First-principles data

DFT-PBEsol gives MgHgCd2Te4 (space group R3m) a hole mass (harmonic mean over directions) of 0.103 m_e.